Calculated properties

CdHg$_3$SeTe$_3$ (Amm2, orthorhombic), point defect Cu$_{Hg}$ (next to 1 Se and 3 Te), 1 in 12 / r²SCAN / substitution energy 0.46 eV
La$_2$PbCl$_2$ (P$\bar{3}$m1, trigonal), point defect V$_{Cl}^{×}$, 30-atom cell / LDA (remark: doubtful) / net spin magnetic moment per cell 0.107 Bohr magnetons / maximum atom-resolved spin moment 0.005 Bohr magnetons
La$_4$SiAs$_2$Se (P2/m, monoclinic) / r2SCAN+SOC (remark: doubtful: the average over energy may be far from the value at the Fermi level itself, and can even change the other way) / density of states within about 0.4 eV of the Fermi energy 0.258 states/eV per atom
Sc$_5$RhAg$_4$ (P4/mmm, tetragonal), point defect Hf$_{Sc}$ (next to 8 Ag), 1 in 20 / r2SCAN+D3(BJ) (remark: doubtful: it includes the strain energy of another functional's geometry) / substitution energy 0.90 eV
neptunium dodecaboride (001) surface (Fm$\bar{3}$m, cubic), 11.1 Å film / PBEsol+SOC (remark: doubtful) / density of states within about 0.2 eV of the Fermi energy 0.481 states/eV per atom / maximum atom-resolved spin moment 2.061 Bohr magnetons / largest orbital moment magnitude on any atom 1.344 Bohr magnetons
rubidium hexafluorohafnate (P$\bar{3}$m1, trigonal), point defect Ca$_{Rb}$, 1 in 6 / PBEsol (remark: doubtful) / net spin magnetic moment per cell 0.924 Bohr magnetons
Ca3AuSn3Ge2 (P-62m), (10-10) surface, 6.5 Å film / HSE06 / density of states within about 0.2 eV of the Fermi energy 0.195 states/eV per atom
SrMgPd$_4$Sn$_2$ (11$\bar{2}$0) surface (R$\bar{3}$m, rhombohedral), 9.0 Å film / r2SCAN+D3(BJ)-ATM (remark: doubtful) / density of states within about 0.2 eV of the Fermi energy 0.433 states/eV per atom
Rb$_2$PdCl$_4$F$_2$ (C2/m, monoclinic), point defect Cu$_{Pd}$, 1 in 4 / r²SCAN / net spin magnetic moment per cell 1.004 Bohr magnetons / maximum atom-resolved spin moment 0.616 Bohr magnetons
SrAg$_2$Te$_2$ (I4/mmm, tetragonal) / PBEsol / electron effective mass m* 0.20 m_0
Mg2Au4AgAl (R-3m), neutral Mg-on-Al antisite, 32-atom cell, from the pure elements / HSE06 (remark: doubtful: it includes the strain energy of another functional's geometry) / E$_{form}$ -0.22 eV
selenium (010) surface (Cmcm, orthorhombic), 7.8 Å film / HSEsol (remark: doubtful: it includes the strain energy of another functional's geometry) / surface formation energy 0.35 J/m2; vs observed: Se (P3121): mean surface energy = 0.291 J/m² (sessile drop)
SrMg$_2$Zn$_9$ (C2/m, monoclinic) / r²SCAN / density of states within about 0.4 eV of the Fermi energy 0.278 states/eV per atom
Hg2ZnCd7S4Se6 (Cm) / PBEsol / formation enthalpy -0.50 eV atom⁻¹
Ca$_2$Ir$_4$ZnP$_3$ (P$\bar{4}$m2, tetragonal), point defect Ca$_{i}^{×}$, 30-atom cell / PBEsol / density of states within about 0.4 eV of the Fermi energy 0.369 states/eV per atom
CoPt$_2$Cu$_4$ (010) surface (Immm, orthorhombic), 9.0 Å film / r²SCAN / density of states within about 0.2 eV of the Fermi energy 0.500 states/eV per atom / spin polarization P close to the Fermi level -27.13 % / maximum atom-resolved spin moment 2.284 Bohr magnetons
Mg$_2$AgGaSeS$_3$ (Cm, monoclinic) / HSE06 / median optical excitation energy 7.557 eV / formation energy referenced to the I$\bar{4}$2m phases of Mg$_2$AgGaS$_4$ and Mg$_2$AgGaSe$_4$ 3.883 meV/atom
GaSF (P3m1, trigonal) / rVV10 / computed direct band gap 2.861 eV
TiPdCuIn (110) surface (F$\bar{4}$3m, cubic), 8.9 Å film / r²SCAN / density of states within about 0.2 eV of the Fermi energy 0.733 states/eV per atom
La2PdZnAs2O2 (P-4m2), Se substituting for As, 1 in 8 / r²SCAN / lattice constant a 4.112 Å / c 8.966 Å / average distance from the dopant site to its 4 nearest neighbors 2.795 Å / volumetric strain based on volume per atom 0.770 %
WRuCu$_2$Al$_6$ (Amm2, orthorhombic), point defect W$_{Cu}^{×}$ (14-fold site), 30-atom cell, from the pure elements / PBEsol / E$_{form}$ 0.32 eV
RuNiGaAl (Pmmm), Si substituting for Al, 1 in 8 / HISS / density of states within about 0.4 eV of the Fermi energy 0.180 states/eV per atom
Ta$_3$Nb$_4$Mn (110) surface (P4/mmm, tetragonal), 9.1 Å film / HISS / computed band gap 0.00 eV
NbSn$_2$ (101) surface (I4/mcm, tetragonal), 6.5 Å film / r²SCAN (remark: doubtful: the cells may differ in a second way, such as a distortion that only some of them made, so their differences needn't come from the stated change) / E$_{vac}$ − E$_F$ 4.31 eV
CsBiSTe (11$\bar{2}$0) surface (R3m, rhombohedral), 10.9 Å film / HSE06 / surface formation energy 0.22 J/m2
SbH4Br (P4/nmm) / rev-vdW-DF2 / G$_H$ 9.95 GPa / VRH Young's modulus 25.51 GPa / elastic modulus C$_{11}$ 31.99 GPa / elastic modulus C$_{12}$ 8.50 GPa / elastic modulus C$_{13}$ 16.02 GPa / elastic modulus C$_{33}$ 31.20 GPa
YPdGa (001) surface (Pnma, orthorhombic), 11.3 Å film / r²SCAN / density of states within about 0.2 eV of the Fermi energy 0.628 states/eV per atom
CdHg2STe2 (Cmc21), (100) surface, 13.3 Å film / HSE06 / computed band gap 1.52 eV
K$_4$PtP$_2$ (R$\bar{3}$m, rhombohedral) / SG4 (remark: doubtful: a missing or small moment may come from starting with too little spin, or none) / density of states within about 0.4 eV of the Fermi energy 0.647 states/eV per atom
calcium nitride hydride (Fd$\bar{3}$m, cubic), point defect V$_{N}^{×}$, 32-atom cell, from the pure elements / r²SCAN / E$_{form}$ 3.53 eV
ScInGa$_2$O$_6$ (Imm2, orthorhombic) / r²SCAN / electron effective mass m* 0.30 m_0
MgIn$_6$Sn$_2$ (10$\bar{1}$0) surface (P$\bar{3}$m1, trigonal), 9.0 Å film / r²SCAN (remark: doubtful) / density of states within about 0.2 eV of the Fermi energy 0.329 states/eV per atom